Calculated properties

## wurtzite gallium(III) nitride, Ca–Sc complex (Ca(Ga)–Sc(Ga)), charge 0, spin 1/2, about C1 symmetry, nucleus: Ga with 4 N at 1.92 to 1.96 Å, 1.96 Å from the atom with the most spin, the lower in isotropic coupling's size of 2 such
DD-PBE0 on HSE06 geometries results
remark: the isotropic part lacks core polarization
gallium-69 contact hyperfine constant: -90.8 MHz
b(⁶⁹Ga) (axial hf term, A∥ = a + 2b): 1.71 MHz

## zincblende gallium(III) arsenide, Ga–Ga complex (Ga(As)–Ga(As)), charge 0, spin 1, about Cs symmetry, nucleus: Ga with 4 As at 2.45 to 2.47 Å, 6.13 Å from the atom with the most spin
DFT-HSE06 results
remark: the ground state is unsure; the isotropic part lacks core polarization
gallium-69 contact hyperfine constant: 26.3 MHz
b(⁶⁹Ga) (axial hf term, A∥ = a + 2b): 6.45 MHz

## beta-gallia (space group #12), Sr on the Ga site (Sr(Ga)), charge 0, spin 1/2, on the Ga site with 6 O at a mean 2.00 Å, about C1 symmetry, nucleus: Ga with 6 O at 1.93 to 2.09 Å, 2.09 Å from the atom with the most spin
r2SCAN on HSE06 geometries results
remark: a lower, rearranged state exists; the isotropic part lacks core polarization; in a test radical the isotropic part was over 25% off the all-electron value
gallium-69 contact hyperfine constant: -32.9 MHz
b(⁶⁹Ga) (axial hf term, A∥ = a + 2b): 0.41 MHz

## zincblende gallium(III) phosphide (space group #216), P-on-Ga antisite (P(Ga)), charge -1, spin 1/2, about C3v symmetry, nucleus: Ga with 4 P at 2.35 to 2.37 Å, 3.99 Å from the atom with the most spin, mean of 6 alike
PBEsol on HSE06 geometries results
remark: the isotropic part lacks core polarization
gallium-69 contact hyperfine constant: -8.01 MHz
b(⁶⁹Ga) (axial hf term, A∥ = a + 2b): 0.96 MHz